According to DFT (r2SCAN), CuGaO(PO4) [C2/m] has a net spin moment of 0.00 Bohr magnetons per atom.

At the r2SCAN+D4 level, BOF [Pna21, #33] shows a net spin moment of 0.00 Bohr magnetons per atom.

At the DFT (r2SCAN) level, Zr6BeAs2 [P-62m, #189] shows a net spin moment of 0.00 Bohr magnetons per atom.

At the DFT (r2SCAN) level, LaPd2In [Fm-3m, #225] shows a net spin moment of 0.00 Bohr magnetons per atom.

According to DFT (r2SCAN), Li2Pd3O7 [P-1, #2] has a net spin moment of 0.00 Bohr magnetons per atom.

At the r2SCAN+D4 level, LiPO3 [Pbcm, #57] shows a net spin moment of 0.00 Bohr magnetons per atom.

According to DFT (r2SCAN), ZrPdSi [Pnma, #62] has a net spin moment of 0.00 Bohr magnetons per atom.

According to DFT (r2SCAN), LuB3C3 [Pm-3n] has a net spin moment of 0.00 Bohr magnetons per atom.